{"formula": "zinc-blende gallium arsenide", "sg": "F-43m", "case": "Ti in an interstitial position, charge +1, spin 3/2, about Td symmetry, nucleus: As with 4 Ga at 2.46 to 2.53 Å and 1 Ti at 2.85 Å, 2.85 Å from the atom with the most spin, mean of 6 alike", "xc": "HSE06", "remark": "the isotropic part lacks core polarization; in a test radical the isotropic part was over 25% off the all-electron value", "isotropic ⁷⁵As hyperfine coupling a [MHz]": -3.30, "axial ⁷⁵As hyperfine coupling b (A∥ = a + 2b) [MHz]": 8.59}